DFT results

Within MS1, tetragonal BiAg3S4 (I-42m, No. 121) is found to have a formation energy of 0.01 eV/atom.